At the r²SCAN level, ordered Sn0.5Ge0.5 in Cm, monoclinic (-0.5% (001) biaxial strain) shows a density of electronic states g(E) within roughly 0.2 eV on either side of the Fermi level of 0.392 states/eV per atom.

According to DFT-LDA, In4N3As in Amm2, orthorhombic has a density of electronic states g(E) within roughly 0.2 eV on either side of the Fermi level of 0.117 states/eV per atom.

At the GGA-PBE level, NbNiSi in F-43m shows a density of electronic states g(E) within roughly 0.2 eV on either side of the Fermi level of 0.953 states/eV per atom and a mean Fermi speed of 3.065 10⁵ m/s.

At the LDA (VWN) level, AlCo in P-6m2 shows a density of electronic states g(E) within roughly 0.2 eV on either side of the Fermi level of 0.721 states/eV per atom, a mean Fermi speed of 4.189 10⁵ m/s, a spin polarisation of the electronic states near the Fermi level of -5.18 % and a largest on-site spin moment of 0.562 μB.

At the GGA-PBE level, ordered Ta0.5Nb0.5N in P3m1, trigonal shows a density of electronic states g(E) within roughly 0.2 eV on either side of the Fermi level of 0.248 states/eV per atom and a mean Fermi speed of 3.251 10⁵ m/s.

At the DFT-LDA level, W3Mo2N5 in P-6m2 (+0.8% uniaxial strain along [11-20]) shows a density of electronic states g(E) within roughly 0.2 eV on either side of the Fermi level of 0.551 states/eV per atom.

According to MS2, RuNi2Ge in Fm-3m, cubic has a density of electronic states g(E) within roughly 0.2 eV on either side of the Fermi level of 0.947 states/eV per atom and a mean Fermi speed of 2.173 10⁵ m/s.

At the LDA (VWN) level, ZrCuPb in P6_3/mmc, hexagonal (using the GdCuPb cell parameters) (remark: doubtful) shows a density of electronic states g(E) within roughly 0.2 eV on either side of the Fermi level of 0.673 states/eV per atom.